Simulation summary

r2SCAN predicts that BaZn2(AsO4)2 in R-3 (at 300 K) has a κ_ph of 2.3 W/m-K, an isotopically pure lattice thermal conductivity of 2.3 W/m-K, a lattice thermal conductivity κ_L for 100 nm grains of 1.9 W/m-K, a lattice thermal diffusivity of 0.94 mm²/s, a volumetric heat capacity at constant volume of 2.41 MJ/(m³ K) and a heat-capacity-weighted anharmonic linewidth-to-frequency ratio in percent of 3.3.

r²SCAN+rVV10 gives AlYSe3 in Cmc2_1 (at 300 K) a κ_ph of 3.9 W/m-K, an isotopically pure lattice thermal conductivity of 3.9 W/m-K, a lattice thermal conductivity κ_L for 100 nm grains of 2.4 W/m-K, a lattice thermal diffusivity of 2.8 mm²/s, a volumetric heat capacity at constant volume of 1.41 MJ/(m³ K) and a heat-capacity-weighted anharmonic linewidth-to-frequency ratio in percent of 1.5.

r²SCAN+rVV10 predicts that In2MnSe3S in P1 (at 600 K) has a κ_ph of 2.0 W/m-K, an isotopically pure lattice thermal conductivity of 2.0 W/m-K, a lattice thermal conductivity κ_L for 100 nm grains of 1.4 W/m-K, a lattice thermal diffusivity of 1.3 mm²/s, a volumetric heat capacity at constant volume of 1.52 MJ/(m³ K) and a heat-capacity-weighted anharmonic linewidth-to-frequency ratio in percent of 3.4.

r²SCAN+U gives Ba3Fe2TeO9 in P63mc (at 600 K) an a-axis phonon thermal conductivity κ_ph of 1.6 W/m-K, a lattice thermal conductivity κ_l in the b direction of 1.6 W/m-K and a lattice part of the thermal conductivity along c of 1.5 W/m-K.

r²SCAN+rVV10 gives Bi2SrBa2 in Cmc2_1 (at 600 K) an a-axis phonon thermal conductivity κ_ph of 0.39 W/m-K, a lattice thermal conductivity κ_l in the b direction of 0.30 W/m-K and a lattice part of the thermal conductivity along c of 0.31 W/m-K.

r²SCAN+rVV10 gives Sn2MgSe4 in C2/m (at 300 K) a κ_ph of 0.99 W/m-K, an isotopically pure lattice thermal conductivity of 1.0 W/m-K, a lattice thermal conductivity κ_L for 100 nm grains of 0.79 W/m-K, a lattice thermal diffusivity of 0.62 mm²/s, a volumetric heat capacity at constant volume of 1.60 MJ/(m³ K) and a heat-capacity-weighted anharmonic linewidth-to-frequency ratio in percent of 5.1.

r²SCAN+U gives Fe3(PO4)2(OH)2 in P21/c (at 600 K) a κ_ph of 2.0 W/m-K, an isotopically pure lattice thermal conductivity of 2.0 W/m-K, a lattice thermal conductivity κ_L for 100 nm grains of 1.9 W/m-K, a lattice thermal diffusivity of 0.60 mm²/s, a volumetric heat capacity at constant volume of 3.27 MJ/(m³ K) and a heat-capacity-weighted anharmonic linewidth-to-frequency ratio in percent of 7.6.

r²SCAN+rVV10 gives Ca5Sb3F in I4/mcm (at 600 K) an a-axis phonon thermal conductivity κ_ph of 0.70 W/m-K, a lattice thermal conductivity κ_l in the b direction of 0.70 W/m-K and a lattice part of the thermal conductivity along c of 0.77 W/m-K.